Calculated properties

Task: estimate the r²SCAN+rVV10 result for InAlSe$_3$ (indium aluminum selenide) [#169].
Answer: calculated minimum direct energy gap 2.27 eV

Task: estimate the HSE06 hybrid DFT result for Cs$_2$K$_2$LiInSn$_3$ [#9].
Answer: calculated minimum direct energy gap 0.94 eV and calculated band gap including spin-orbit coupling 0.91 eV

Q: What does HSE06 hybrid DFT give for Sr3C4Te [C2/m]?
A: The calculated minimum direct energy gap is 2.67 eV.

Q: What does r²SCAN+U give for Cu$_2$Ni$_3$O$_5$ (copper nickel oxide) [#12]?
A: The calculated minimum direct energy gap is 1.88 eV.

Q: What does HSE06 hybrid DFT give for NaGaSe$_2$ (sodium gallium selenide) [#140]?
A: The calculated minimum direct energy gap is 2.77 eV and the calculated band gap including spin-orbit coupling is 2.58 eV.

Task: estimate the HSE06 hybrid DFT result for CsK2Si2NH4F20 [P21].
Answer: calculated minimum direct energy gap 6.63 eV

Q: What does r²SCAN+U give for NiFe2SiO6 [Pbca]?
A: The calculated minimum direct energy gap is 2.54 eV.

Task: estimate the HSE06 hybrid DFT result for Li$_2$BeF$_4$ (FLiBe) [#227].
Answer: calculated minimum direct energy gap 11.64 eV

Task: estimate the r2SCAN meta-GGA result for LaYTa$_2$O$_8$ (lanthanum yttrium tantalum oxide) [#5].
Answer: calculated minimum direct energy gap 4.77 eV

Task: estimate the HSE06 hybrid DFT result for Li$_3$FeN$_2$ (lithium iron nitride) [#206].
Answer: calculated minimum direct energy gap 3.33 eV

Q: What does HSE06 hybrid DFT give for Ag$_3$(SeO$_4$)F [#215]?
A: The calculated minimum direct energy gap is 2.93 eV and the calculated band gap including spin-orbit coupling is 1.95 eV.

Q: What does r²SCANh give for Mg$_3$Fe$_{13}$V$_8$O$_{32}$ (magnesium iron vanadium oxide) [#12]?
A: The calculated minimum direct energy gap is 0.91 eV, the D$_{calc}$ is 4.88 g/cm³ and the energy relative to competing phases is 1 meV per atom.